When the Mg2Rh2Al(001) surface (I4/mmm) is calculated with DFT-r2SCAN, the work function Φ is 2.73 eV. We ran r2SCAN+U on FeInV2O8 (C2/m) and found that its maximum on-site magnetic moment is 4.01 μB, its saturation magnetization is 0.00 T and its energetic preference for ferromagnetism over the lowest-lying alternative ordering is -4 meV per magnetic atom. When interstitial H (H_i) in GaB4As5 (C2) is calculated with the study of a defect (r2SCAN+rVV10, against HSE06's band edges), the energy of formation of the defect with the Fermi energy at the gap centre, in the growth limit that favours it is 1.97 eV. When Y2TeO6 (P321) is calculated with DFT-HSE06, the computed min. direct gap is 5.42 eV, the crystal density is 5.44 g/cm^3 and the ΔE vs. competing phases is -122 meV/atom.